Calculated properties

Within DFT (PBE), 4H-Ge (sheared by +3.6% between the [1-100] and [11-20] axes) (remark: without LO-TO splitting) is found to have a highest Γ-point phonon frequency of 278 cm-1. As measured, unstrained Ge (diamond, Fd-3m) has a highest zone-centre phonon of 300.6 cm⁻¹ (Raman).
AlIn3Sb4 (space group Cm) was studied in PW91, where its calculated VBM–CBM gap equals 0.00 eV.
Within r2SCAN+rVV10, MoReS<sub>2</sub>Te<sub>2</sub> (space group No. 6) (remark: doubtful: it includes the strain energy of another functional's geometry) is found to have a formation energy per atom of -0.41 eV/atom.
Within SevenNet-0 (machine-learned potential), SrCa6Sn (space group P4/mmm) is found to have an incompressibility of 20 GPa.
ordered Mg<sub>0.5</sub>Zn<sub>0.5</sub>Te (space group No. 8) was studied in PBE+D3, where its formation energy per atom equals -0.67 eV/atom.
Within DFT (LDA), LiCo<sub>2</sub>Sn (space group No. 225) (lattice parameters set to LiPd<sub>2</sub>Sn values) (remark: doubtful: the average over energy may be far from the value at the Fermi level itself, and can even change the other way) is found to have an average DOS within approximately ±0.2 eV of the Fermi level of 1.248 states/eV per atom.
YLaAl2O6 (space group P-3m1) was studied in SevenNet-0+D3(BJ) (machine-learned potential), where its softest optical mode frequency at q = 0 (negative if unstable) equals 98.70 cm-1.
Within PET-MAD-S 1.6 (machine-learned potential), ordered Mg<sub>0.5</sub>Zn<sub>0.5</sub>O (space group No. 156) (+3% biaxial strain in (0001), no Poisson relaxation) is found to have a strain energy per atom of 20.65 meV per atom and a mean biaxial stress (tension positive) of 8.713 GPa.
Within DFT (PBEsol), Rb<sub>2</sub>N<sub>2</sub>O<sub>3</sub>Se<sub>2</sub>S (space group No. 6) (remark: doubtful) is found to have a hole effective mass (harmonic mean over directions) of 2.948 m_0.
TiNbN2 (space group P4/mmm) was studied in SCAN, where its average volume per atom equals 10.1 Å^3/atom.
Within r2SCAN+rVV10, NbSnS2Se2 (space group P-6m2) (at 6 GPa) is found to have an electronic DOS g(E<sub>F</sub>) of 0.421 states/eV per atom.
Within DFT (PBE), a 2D sheet of BiVBr<sub>6</sub> (uniaxial strain of +3% parallel to the shortest primitive vector) is found to have a maximum local spin moment of 1.926 Bohr magnetons, a strain energy per atom of 1.861 meV per atom and a 2D uniaxial stress σ (positive in tension) of 0.393 N/m.
Within mBJ, AlBP2 (space group Pm) (+1% uniaxial strain along [001], other dimensions held) is found to have an electron effective mass m* of 0.44 m_0.
thiospinel CoNi<sub>2</sub>S<sub>4</sub> (space group No. 227) was studied in DFT (LDA), where its average DOS within approximately ±0.4 eV of the Fermi level equals 0.568 states/eV per atom.
Within HSE03, α-quartz SiO2 (space group P3221) (+0.75% biaxial strain in the (11-20) plane) is found to have a calculated VBM–CBM gap of 7.40 eV. In the lab, unstrained SiO2 (quartz, P3121) shows a band gap of 9.0 eV (approximate).
Ga<sub>8</sub>P<sub>3</sub>NAs<sub>4</sub> (space group No. 160) was studied in DFT (r2SCAN), where its calculated VBM–CBM gap equals 0.00 eV.
A 2D sheet of Ca<sub>2</sub>CuO<sub>2</sub>Br<sub>2</sub> (biaxial strain ε<sub>∥</sub> = +2.4%) was studied in DFT (PBE), where its average DOS within approximately ±0.2 eV of the Fermi level equals 0.150 states/eV per atom, its strain energy per atom equals 11.80 meV per atom and its mean normal membrane stress (tension positive) equals 3.544 N/m.
Within PET-MAD-S 1.6+D3(BJ) (machine-learned potential), LiAgF<sub>4</sub> (space group No. 14) (+1.5% uniaxial deformation along [100]) is found to have an average volume per atom of 12.7 Å^3/atom.
VN (space group No. 194) was studied in GFN1-xTB (tight binding), where its energy difference ΔE vs. the rock salt (B1) structure equals -11.45 meV per atom.
Co<sub>6</sub>Ge<sub>2</sub>Si (space group No. 174) (lattice parameters set to Pt<sub>6</sub>Ge<sub>2</sub>Si values) was studied in DFT (PBEsol), where its average DOS within approximately ±0.2 eV of the Fermi level equals 1.417 states/eV per atom, its spin polarization around the Fermi energy equals -80.35 % and its maximum local spin moment equals 1.225 Bohr magnetons.
Within MACE-MPA-0 (machine-learned potential), Co<sub>6</sub>ZnGeC<sub>2</sub> (space group No. 123) is found to have a formation energy per atom of -0.04 eV/atom.
Within MACE-MPA-0 (machine-learned potential), ordered AlP<sub>0.5</sub>As<sub>0.5</sub> (space group No. 115) (-1% uniaxial deformation along [110]) is found to have a strain energy per atom of 0.464 meV per atom and a σ (uniaxial, tension positive) of -0.666 GPa.
zinc-blende AlP (space group No. 216) was studied in hybrid DFT (HSE06), where its calculated minimum direct energy gap equals 4.043 eV. In experiments on it, the smallest direct gap is 3.62 eV.
TiPdSi<sub>2</sub> (space group No. 31) (+0.5% uniaxial deformation along [001]) was studied in DFT (PBEsol), where its average volume per atom equals 14.1 Å^3/atom.